Simulation summary

crystal & symmetry & functional & reflectivity at 450 nm [%] & reflectivity at 550 nm [%] & reflectivity at 633 nm [%] & reflectivity at 650 nm [%] \\
\hline
In2Pt3Ge & Cmcm & r²SCAN & 51 & 55 & 59 & 59 \\
NaCs2GeSb2 & Ibam & r2SCAN+rVV10 & 34 & 33 & 30 & 28 \\
SnLa2As & Cmcm & r2SCAN+rVV10 & 38 & 40 & 39 & 39 \\
Pd2RhMo & P4mm & r²SCAN & 69 & 67 & 68 & 68 \\
SrLaIr2Ge4 & Amm2 & r²SCAN & 40 & 46 & 52 & 52 \\
GaPtRh4 & Cmmm & r²SCAN & 66 & 72 & 74 & 75 \\
SnGaAu4 & C2/m & r²SCAN & 67 & 69 & 72 & 73 \\
BaPd2Sb2 & I4/mmm & r2SCAN+rVV10 & 38 & 42 & 44 & 45 \\
Be17Hf2 & P6_3/mmc & r²SCAN & 53 & 49 & 52 & 52 \\
GaNi2Sc2 & Cmmm & r²SCAN & 49 & 53 & 57 & 58 \\
Zr2HfY3N6 & C2/m & r²SCAN & 6 & 61 & 82 & 84 \\
ZnRh4Mg3 & R-3m & r²SCAN & 50 & 49 & 53 & 55 \\
ZrHfS & P3m1 & r²SCAN & 45 & 50 & 47 & 48 \\
InRh3La2Ge4 & P-4m2 & r²SCAN & 44 & 44 & 43 & 44 \\
Ag5Cu2 & I4/mmm & r²SCAN & 68 & 83 & 91 & 92 \\
Co9WNb2 & P4/mmm & r²SCAN & 68 & 66 & 66 & 66 \\